DFT results

| Compound | Theory | Remark | Single-path rate of place exchange between adatom and surface atom at 25 °C [s⁻¹] | Single-path rate of place exchange between adatom and surface atom at 100 °C [s⁻¹] |
|---|---|---|---|---|
| single Ru adatom on the Cu_0.75Mg_0.25 top layer of Cu(100) | transition-state theory on PBEsol with r2SCAN+rVV10's prefactor | not checked against measurements; the adatom is metastable, as it's lower once it enters or rearranges the surface; the added element's arrangement is assumed; the prefactor is assumed, and may be tenfold off | 6.4e+10 | 1.5e+11 |